r2SCAN with HSE06 band edges run on Ba3(BO3)P in P6_3/mmc, La_Ba center, 2b site (0, 0, 0.25), under growth conditions most favorable to the defect (remark: further charges may be stable) finished: formation energy ΔEf with the Fermi level at the center of the bandgap = 0.13 eV
r2SCAN with spin–orbit coupling run on ScNiSi3 in Cmmm, holes (remark: The undoped crystal's own electrons and holes change the coefficient by 10 μV/K or more up to 10²¹ per cm³ at 300 K, up to 10²¹ at 600 K and up to 10²¹ at 900 K, and the second set's often at heavier doping and lower temperature too. Those values hang on the overlap, and on giving electrons and holes the same relaxation time) finished: S (900 K, doping 1e+18 cm⁻³) = 9 uV/K, S (900 K, doping 1e+19 cm⁻³) = 9 uV/K, S (900 K, doping 1e+20 cm⁻³) = 9 uV/K, S (900 K, doping 1e+21 cm⁻³) = 8 uV/K
r2SCAN+U+rVV10 run on CuAu2F8 in P-1 finished: magnitude of the Au quadrupole coupling constant = 401 MHz, Au NQR frequency ν_NQR (highest line) = 201 MHz
r²SCAN run on Sr2Ag2Au4Al intermetallic in I4/mmm finished: electric field gradient Vzz at Au = -17.0 ×10²¹ V/m², EFG asymmetry parameter η at the Au site = 0.04, magnitude of the Au quadrupole coupling constant = 225 MHz, Au NQR frequency ν_NQR (highest line) = 112 MHz
r2SCAN+rVV10 with HSE06 band edges run on I-42d MgGeAs2(110) on P21/c La2Si2O7(001) finished: barrier height for holes going from MgGeAs2 to La2Si2O7 = 3.23 eV, barrier height for electrons going from La2Si2O7 to MgGeAs2 = -2.20 eV
r2SCAN+U+rVV10 run on Tl2NiI2Cl2 in Fmmm finished: electron DOS mass mde = 13 mₑ, conduction-band effective DOS at 300 K = 1.1e+21 cm⁻³, energy offset of the next same-spin conduction band = 0.39 eV, valence-band hole effective mass = 0.53 mₑ, DOS effective mass m*_DOS (holes) = 0.82 mₑ, NV (300 K) = 1.9e+19 cm⁻³
r2SCAN with spin–orbit coupling run on lutetium iron boride (LuFe2B2) in I4/mmm finished: μ_orb of Lu (spins ∥ c) = 0.010 μB, μ_orb of B (spins ∥ c) = -0.004 μB, mL(Lu) with spins along the a direction = -0.006 μB
r2SCAN+rVV10 and r2SCAN run on γ-SeO2 in Pmc21 finished: electron Fröhlich parameter αe = 2.62, polaronic binding energy of a conduction electron = 160 meV, polaron mass for electrons = 2.1 mₑ, polaron effective mass mp* (holes) = 13 mₑ
revPBE run on inverse spinel CoFe2O4 in Imma finished: formation energy per atom = -1.05 eV per atom; vs experiment: CoFe2O4 (Fd-3m): formation enthalpy = -1087.8 kJ/mol
r2SCAN+rVV10 run on InGaAs2(001) (P-4m2) [zincblende (100)] grown on BiS2(10-1) (C2/m) finished: interfacial work of separation = 0.69 J m⁻², interface dipole Δ = -0.39 eV
r²SCAN run on SrCaZn in I4mm finished: ωp = 3.72 eV, RMS Fermi velocity = 5.34 ×10⁵ m/s, ρ·λ = 22.1 ×10⁻¹⁶ Ω m², lowest plasma frequency ωp = 3.56 eV, highest plasma frequency ωp in any direction = 3.80 eV, best-axis ρλ = 20.4 ×10⁻¹⁶ Ω m²
r2SCAN with spin–orbit coupling run on As2Te2S in R-3m (remark: The undoped crystal's own electrons and holes change the coefficient by 10 μV/K or more up to 10¹⁸ per cm³ at 600 K and up to 10¹⁹ at 900 K, and the second set's often at heavier doping and lower temperature too. Those values hang on the gap, and on giving electrons and holes the same relaxation time. r2SCAN usually makes a gap too narrow. HSE06 gives these bands a gap of 0.81 eV) finished: Seebeck coefficient S (undoped, DOS scattering, 300 K) = -956 uV/K
r2SCAN+rVV10 with HSE06 band edges run on XeF2(110) (I4/mmm) deposited on Bi4Ge3O12(110) (I-43d) (remark: this method missed its lab check) finished: barrier height for electrons going from Bi4Ge3O12 to XeF2 = -1.41 eV
r2SCAN with spin–orbit coupling run on W2SeS3 in P-6m2, holes (remark: The undoped crystal's own electrons and holes change the coefficient by 10 μV/K or more up to 10¹⁸ per cm³ at 900 K, and the second set's often at heavier doping and lower temperature too. Those values hang on the gap, and on giving electrons and holes the same relaxation time. r2SCAN usually makes a gap too narrow. HSE06 gives these bands a gap of 1.14 eV) finished: max. power factor/τ (Seebeck magnitude ≥ 100 μV/K, T = 300 K) = 2.2 ×10¹⁰ W/(m K² s), max. power factor/τ (Seebeck magnitude ≥ 100 μV/K, T = 600 K) = 7.6 ×10¹⁰ W/(m K² s), max. power factor/τ (Seebeck magnitude ≥ 100 μV/K, T = 900 K) = 16 ×10¹⁰ W/(m K² s)
r2SCAN with spin–orbit coupling run on Mn2B3 in Cmcm finished: magnetocrystalline anisotropy coefficient = 0.017 MJ/m³, magneto-crystalline anisotropy energy E_MCA = 0.0021 meV per magnetic atom
r2SCAN with spin–orbit coupling run on Mo3MnB3 in Cmcm finished: magnetocrystalline anisotropy coefficient = 0.83 MJ/m³, magneto-crystalline anisotropy energy E_MCA = 0.38 meV per magnetic atom, μ₀H_a = 6.5 T, magnetic hardness parameter √(K/(μ₀M_s²)) = 3.20, theoretical (BH)_max = 20 kJ/m³
HSE06 run on Cu2SiSeS2 in Imm2, N_S center finished: acceptor level (0/−) above Ev = 0.29 eV, acceptor level (0/−) below Ec = 0.97 eV
HSE06 with spin–orbit coupling run on tetragonal K2SnCl6 in P4/mnc, free carriers (electrons) finished: S (600 K, doping 1e+21 cm⁻³) = -39 uV/K
r²SCAN run on diamond (C), As_C-As_C complex (remark: As_C–As_C(0) is lower with its parts further apart) finished: binding energy of the complex ((As_C-As_C)^{×} from As_C^{×} + As_C^{×}, positive if bound) = -0.79 eV
r2SCAN+rVV10 with HSE06 band edges run on Tl3BSe3 in P21/m, interstitial B, in the growth that favours it most (remark: further charges may be stable) finished: formation energy ΔEf with the Fermi level at the center of the bandgap = 2.48 eV
r2SCAN with spin–orbit coupling run on Ce(SO4)2·4H2O in Fddd (remark: The undoped crystal's own electrons and holes change the coefficient by 10 μV/K or more up to 10¹⁸ per cm³ at 900 K, and the second set's often at heavier doping and lower temperature too. Those values hang on the gap, and on giving electrons and holes the same relaxation time. r2SCAN usually makes a gap too narrow. HSE06 gives these bands a gap of 2.56 eV; The holes are so heavy that they may hop rather than move in bands, which the calculation assumes) finished: Seebeck coefficient S (undoped, DOS scattering, 600 K) = 1171 uV/K
r2SCAN with spin–orbit coupling run on MnPdPt2 intermetallic in P4/mmm finished: μ_orb of Mn (spins ∥ c) = 0.043 μB, mL(Mn) with spins along the a direction = 0.044 μB
r2SCAN with spin–orbit coupling run on NiPt2Zn in Cmmm finished: magnetocrystalline anisotropy coefficient = 0.93 MJ/m³, magneto-crystalline anisotropy energy E_MCA = 0.32 meV per magnetic atom
r²SCAN run on ordered AgCd0.5Zn1.5GaS4 in P1 finished: rms displacement of S along the a axis at 298 K = 0.100 Å, rms displacement of S along the b axis at 298 K = 0.104 Å, root-mean-square displacement of sulfur along the c axis at 298 K = 0.101 Å
r²SCAN run on ordered Ba0.5Sr0.5AuIn in P-3m1 finished: magnitude of the Au quadrupole coupling constant = 386 MHz, Au NQR frequency ν_NQR (highest line) = 193 MHz
r2SCAN with spin–orbit coupling run on Zr2MnGa8 intermetallic in P4/mmm finished: μ_orb of Mn (spins ∥ c) = 0.018 μB, mL(Zr) with spins along the a direction = 0.005 μB, mL(Mn) with spins along the a direction = 0.028 μB
r²SCAN run on La5Rh2Pt2 intermetallic in Cmce finished: electric field gradient Vzz at Pt = -6.08 ×10²¹ V/m², EFG asymmetry parameter η at the Pt site = 0.19
DD-RSH-CAM run on zinc-blende AlSb, Sb_Al center finished: double donor level (2+/+) above Ev = 0.58 eV, double donor level (2+/+) below Ec = 1.22 eV, donor level (+/0) above Ev = 0.99 eV, donor level (+/0) below Ec = 0.81 eV, acceptor level (0/−) above Ev = 1.74 eV, acceptor level (0/−) below Ec = 0.07 eV
r²SCAN run on Ba3MgAg intermetallic in Cmcm finished: 5d-projected local density of states at the Fermi level per eV per barium atom = 0.97, 4d-projected local density of states at the Fermi level per eV per silver atom = 0.035
r²SCAN run on Ti2IrAu2 intermetallic in Cmmm finished: magnitude of the Ir quadrupole coupling constant = 40.1 MHz, Ir NQR frequency ν_NQR (highest line) = 20.1 MHz, electric field gradient Vzz at Au = -6.19 ×10²¹ V/m², EFG asymmetry parameter η at the Au site = 0.50, magnitude of the Au quadrupole coupling constant = 81.9 MHz, Au NQR frequency ν_NQR (highest line) = 42.6 MHz
r2SCAN with HSE06 band edges run on Sc6MoO12 in R-3, Gd on Sc's site, in the growth that favours it most (remark: further charges may be stable) finished: formation energy ΔEf with the Fermi level at the center of the bandgap = 0.80 eV
r²SCAN run on glassy Te87In13 finished: low-frequency dielectric constant = 28.702